Computed values

With r²SCAN, we obtain for Rb2Pt(CO3)2 (space group No. 12) an n-type DOS effective mass of 4.1 m_e, a 300 K effective density of conduction-band states N_C of 2.1e+20 cm^-3, an energy separation to the next conduction band of 2.97 eV, a hole effective mass of 3.3 m_e, a DOS effective mass m*_DOS (holes) of 11 m_e and a VB effective density of states at 300 K of 9.5e+20 cm^-3. With r²SCAN, we obtain for MgRhGe2 (space group No. 63) an interband imaginary permittivity ε″ at 3 eV of 15 and an interband imaginary permittivity ε″ at 5 eV of 10. With r²SCAN, we obtain for YScMg2 (space group No. 225) an absorption cross section per unit volume of a small sphere in water from 400 to 700 nm of 22 μm²/μm³ and an absorption cross section per unit volume of a small sphere in water from 700 to 1350 nm of 7.0 μm²/μm³. With r²SCAN, we obtain for Cs2KRhOF5 (space group No. 107) a ΔH_f of -2.4 eV per atom. Calculations on La2Fe (space group Pnma) with r²SCAN yield a bulk resistivity times mean free path along the axis where the product is largest of 36.7 ×10⁻¹⁶ Ω m². With r²SCAN, we obtain for Ca2MoN3 (space group C2/c) a bulk resistivity times mean free path along the axis where the product is largest of 163 ×10⁻¹⁶ Ω m². With r²SCAN+rVV10, we obtain for Rb2ZrCl8 (space group No. 12) a [101]-direction electron mass of 0.67 m_e. With r²SCAN, we obtain for CsAu(N3)4 (space group No. 15) a V_zz at the Cs nucleus of 4.41 ×10²¹ V/m², an electric field gradient asymmetry η at the cesium nucleus of 0.28, a magnitude of the Cs quadrupole coupling constant of 0.366 MHz and a max. NQR freq. (Cs) of 0.078 MHz. Calculations on NiPd5Zn6 (space group No. 65) with r²SCAN yield a 44 component of the elastic stiffness tensor in Voigt notation of 88.3 GPa, a 55 component of the elastic stiffness tensor in Voigt notation of 89.3 GPa and a 66 component of the elastic stiffness tensor in Voigt notation of 71.6 GPa. With r²SCAN, we obtain for Ca6NbO8 (space group No. 225) a conduction-band effective mass of 1.20 m_e. Calculations on Ag2MgCl6 (space group No. 14) with r²SCAN+rVV10 yield a V_zz at the Ag nucleus of -8.01 ×10²¹ V/m², an electric field gradient asymmetry η at the silver nucleus of 0.11, a V_zz at the Mg nucleus of 1.90 ×10²¹ V/m², an electric field gradient asymmetry η at the magnesium nucleus of 0.15, a magnitude of the Mg quadrupole coupling constant of 9.16 MHz and a max. NQR freq. (Mg) of 2.74 MHz. With r²SCAN+rVV10, we obtain for Eu2AtBr3 (space group No. 186) an n-type DOS effective mass of 1.1 m_e, a 300 K effective density of conduction-band states N_C of 3.1e+19 cm^-3, a CB1–CB2 separation within the CBM spin channel of 0.00 eV, an energy distance to the bottom of the conduction band of opposite spin of 0.50 eV, a hole effective mass of 25 m_e and a DOS effective mass m*_DOS (holes) of 12 m_e.